{"compound": "V₄SrO₉", "space_group": "P4/n, #85", "method": "r2SCAN+U", "heat of formation [eV atom⁻¹]": -2.65}
{"compound": "BP (boron monophosphide)", "space_group": "P4₂/mnm, #136", "method": "r2SCAN+rVV10", "heat of formation [eV atom⁻¹]": -0.34, "experimental value": "BP (cubic, F-43m): formation enthalpy -27.6 kcal/mol (298 K)"}
{"compound": "stannite CdAg₂GeSe₄", "method": "HSEsol", "heat of formation [eV atom⁻¹]": -0.38}
{"compound": "Sr4Bi6O13", "space_group": "Amm2", "system": "no spin", "method": "HSE", "heat of formation [eV atom⁻¹]": -1.77}
{"compound": "Au3Ti6N4", "space_group": "P-31m", "system": "no spin", "method": "r²SCAN", "heat of formation [eV atom⁻¹]": -1.37}
{"compound": "orthorhombic lanthanum rhodium oxide", "method": "r2SCAN+rVV10", "heat of formation [eV atom⁻¹]": -2.46}
{"compound": "AlBa₄Se₅", "space_group": "P1̄, #2", "method": "r2SCAN+rVV10", "heat of formation [eV atom⁻¹]": -2.01}
{"compound": "Bi₂Nb₄Ta₉K", "space_group": "P4/nmm, #129", "method": "r²SCAN", "heat of formation [eV atom⁻¹]": -0.04}
{"compound": "TcTa₇HfCu₇N₁₆", "space_group": "C2/m, #12", "method": "r²SCAN", "heat of formation [eV atom⁻¹]": -0.69}
{"compound": "PbO", "space_group": "Aem2", "method": "r2SCAN+rVV10", "heat of formation [eV atom⁻¹]": -1.24, "experimental value": "PbO (phase not stated): formation enthalpy -217.32 kJ/mol (298.15 K)"}
{"compound": "Y8Bi7Te9", "space_group": "Pmm2", "method": "r2SCAN+rVV10", "heat of formation [eV atom⁻¹]": -1.23}
{"compound": "BiMn₃", "space_group": "Cmcm, #63", "method": "r²SCAN", "heat of formation [eV atom⁻¹]": 0.01}
{"compound": "Mg3Ni(O2)4", "space_group": "R-3", "method": "r2SCAN+U", "heat of formation [eV atom⁻¹]": -1.68}
{"compound": "PuNaO₃", "space_group": "Pnma, #62", "method": "r²SCAN", "heat of formation [eV atom⁻¹]": -2.73}
{"compound": "Lu3Ga5O12", "space_group": "Ia-3d", "method": "HSE", "heat of formation [eV atom⁻¹]": -2.64}
{"compound": "In₅OsB₆O₁₈", "space_group": "P3̄, #147", "method": "r²SCAN", "heat of formation [eV atom⁻¹]": -2.15}
{"compound": "TiB", "space_group": "Pnma", "method": "r²SCAN", "heat of formation [eV atom⁻¹]": -0.89, "experimental value": "formation enthalpy -160 kJ/mol (298 K)"}
{"compound": "GdO", "space_group": "P3m1", "method": "r2SCAN+rVV10", "heat of formation [eV atom⁻¹]": -3.05}
{"compound": "WRuTi₇Hf₁₅O₄₈", "space_group": "Cmm2, #35", "method": "r²SCAN", "heat of formation [eV atom⁻¹]": -3.44}
{"compound": "Hf₅Sc₂RbN₈", "space_group": "R3̄m, #166", "method": "LDA", "heat of formation [eV atom⁻¹]": -2.02}
{"compound": "Cr₄YC₄", "space_group": "I4/m, #87", "method": "r²SCAN", "heat of formation [eV atom⁻¹]": -0.18}
{"compound": "Ni8Pt8B", "space_group": "I4/mmm", "method": "r²SCAN", "heat of formation [eV atom⁻¹]": -0.13}
{"compound": "Al₂CaSr₂N₄", "space_group": "C2/c, #15", "method": "r²SCAN", "heat of formation [eV atom⁻¹]": -1.24}
{"compound": "PbMoO5", "space_group": "C2/c", "method": "r2SCAN+U", "heat of formation [eV atom⁻¹]": -1.46}